DFT results

When *SiF₃ → *SiF₂ + *F on TaSi₂(101̄2) (Si-terminated) is calculated with optB88-vdW//rev-vdW-DF2 (remark: not checked against measurements), the ΔE of reaction with adsorbates at infinite separation is 0.43 eV.
When the reaction Ta(N(CH3)2)3(NH)* → Ta(N(CH3)2)3N* + H* on N-terminated ε-TaN(10-11) is calculated with RPBE//rev-vdW-DF2 (remark: this method puts whole depositions too far uphill), the ΔE of reaction with adsorbates at infinite separation is -0.76 eV.
We ran rev-vdW-DF2 on the surface step AlH₂(acac)* → AlH₂* + acac* on the Rh(111) surface (acac: acetylacetonate) (remark: this method puts whole depositions too far uphill; a bond is so stretched that an adsorbate may be little more than its pieces) and found that its ΔE of reaction with adsorbates at infinite separation is 0.58 eV.
We ran r2SCAN+rVV10//rev-vdW-DF2 on the BN(a) → B(a) + N(a) dissociation step on the Ru(0001) facet (remark: not checked against measurements) and found that its ΔE of reaction with adsorbates at infinite separation is -0.49 eV.
When the BH(a) → B(a) + H(a) dissociation step on the Cu(111) facet is calculated with rev-vdW-DF2 (remark: not checked against measurements), the ΔE of reaction with adsorbates at infinite separation is 0.96 eV.
We ran r2SCAN+rVV10 on the reaction Si-O + H2O → Si-OH + H-O of one molecule with one Si-O bond in a-SiO_x with x = 1.75 (simulation cell: Si₄₀O₇₀) (at one 1.62 Å bond picked as typical, with the attacked Si bonded to 4 O, and the leaving O to 2 Si at an angle of 125° to the bond) (remark: this method missed its lab check on reaction energies; the glass is a bond-switching model) and found that its E(product) − E(empty glass) − E(free molecule) is 0.57 eV.
When cyclo[CCCH₂CH₂CCHCH₂CH₂]* → cyclo[CCCH₂CH₂CHCCH₂CH]* + H* on Ir(211) is calculated with RPBE//rev-vdW-DF2 (remark: not checked against measurements), the ΔE of reaction with adsorbates at infinite separation is -0.15 eV.
When the reaction N2* → 2 N* on Si-terminated MnP-type RhSi(011) (axes b < a < c) is calculated with RPBE//rev-vdW-DF2 (remark: not checked against measurements), the ΔE of reaction with adsorbates at infinite separation is 1.98 eV.
When the elementary step HCOOH* → COOH* + H* on Cl-covered Mo(110) with 5.3 preadsorbed Cl atoms per nm² (1.12 nm² cell) is calculated with r2SCAN+rVV10//rev-vdW-DF2 (remark: not checked against measurements; the layer rearranges into a higher form than its reference, and a lower one may exist), the ΔE of reaction with adsorbates at infinite separation is -0.71 eV.
We ran rev-vdW-DF2 on the reaction of Al(N(CH₃)₂)2* with RuCl₄* to form Al(N(CH₃)₂)2Cl* and RuCl₃* on Al-terminated RuAl(100) (remark: this method puts whole depositions too far uphill; a bond is so stretched that an adsorbate may be little more than its pieces) and found that its ΔE of reaction with adsorbates at infinite separation is -0.77 eV.
When the reaction O-H* + MoOCl4 → O-MoCl4(OH)* on H/O/TiN(111) with a full O layer on the next-layer N sites and an H:O ratio of 1:3, H sitting on O (0.93 nm² cell) is calculated with optB88-vdW//r2SCAN+rVV10 (remark: not checked against measurements), the energy of the adsorbed products relative to the separated reactants is -1.38 eV.
When the conversion of adsorbed RhCl(CO)₂ and adsorbed AlI₃ into adsorbed AlClI₃ and adsorbed Rh(CO)₂ on Al/Rh-terminated RhAl(110) is calculated with rev-vdW-DF2 (remark: this method puts whole depositions too far uphill), the ΔE of reaction with adsorbates at infinite separation is -0.33 eV.